Calculated properties

We ran r2SCAN on Mg3Mn4S8 [C2/m, #12] and found that its bulk modulus is 71 GPa. We ran r2SCAN on La2Zn2Sn [Cmmm, #65] and found that its shear modulus μ is 32.9 GPa, its elastic modulus is 83.7 GPa, its Poisson's ratio is 0.27, its mass density is 6.82 g cm⁻³, its bulk modulus is 61.0 GPa and its universal anisotropy is 0.28. We ran r²SCAN+rVV10 on Rb2PtHgH6 [P-3m1, #164] and found that its ΔH_f is -0.32 eV per atom. We ran r2SCAN on Cu2AgGa8 [C2/m] and found that its average Bader volume of Cu is 14.4 Å³, its average Bader volume of Ag is 20.3 Å³ and its average Bader volume of Ga is 17.8 Å³. When AgNiCoF6 [C2/c] is calculated with r²SCAN+U, the m_e* is 13.00 m₀. We ran r²SCAN+rVV10 shifted to the HSE06 gap on C11H11BF2O3S [P-1, #2] and found that its static index of refraction (electronic only) is 1.86, its optical permittivity ε_opt is 3.45, its refractive index at 589 nm is 2.01, its long-wavelength refractive-index anisotropy is 0.693, its double refraction for 589 nm light is 0.993 and its direct absorption onset at α = 1 μm⁻¹ is 3.10 eV. When Li3Hg2PtO6 [C2/m, #12] is calculated with r2SCAN, the mean atomic volume is 11.6 Å3/atom. We ran r2SCAN on Co6AlGe [P4/mmm] and found that its imaginary part of the interband dielectric function at 3 eV is 10 and its imaginary part of the interband dielectric function at 5 eV is 7.9.